Calculated properties

Within r2SCAN+rVV10, the reaction W-O + H2 → W-H + H-O of one molecule with one W-O bond in a-WO₃ (one typical scissile bond of 2.02 Å in the bare host, first coordination shell of the W to be attacked: 5 O, of the leaving O: 2 W subtending 170°) (remark: a learned potential made the glass; its cells are open ones, with large voids) is found to have a net Bader charge of the tungsten atom under attack of 2.90 e and a net atomic charge of the leaving O from Bader analysis of -1.07 e.